First-principles data

VSnO₄ (I4₁md); r2SCAN (remark: doubtful: it includes the strain energy of another functional's geometry); energy relative to the composition-weighted average of VO₂ and SnO₂ in their P42/mnm forms 51.88 meV/atom